1. BaCo<sub>2</sub>F<sub>6</sub> (No. 162): r²SCAN+rVV10 largest spin moment on one atom 2.696 μB
2. Rb<sub>3</sub>Mn<sub>2</sub>Br<sub>7</sub>(001) slab (No. 139), 13.6 Å film: DFT (PBEsol) (remark: not the ground state) largest spin moment on one atom 4.458 μB